DFT results

Q: What does PBEsol give for tetragonal In6TeSe2S12 [I4/m]?
A: The electron band mass is 0.27 m_0.

Q: What does MGGAC give for a sheet of CdI2-type CaI2 [P-3m1] (2 layers)?
A: The electron band mass is 0.62 m_0.